First-principles data

Calculations on ordered ScTe$_{0.5}$Se$_{0.5}$ [P-6m2, #187] with HSE06 yield a theoretical band gap of 0.00 eV. Calculations on Ba2AuCu [R3m] with HSEsol yield a theoretical band gap of 0.00 eV. With HISS, we obtain for TaSc$_{4}$Mg$_{3}$ [P4/mmm, #123] a theoretical band gap of 0.00 eV. With HSE06, we obtain for alpha-PbO2 [Pbcn] a theoretical band gap of 0.35 eV. Experimentally, PbO2 (β, P42/mnm) has an optical gap of 1.7 eV.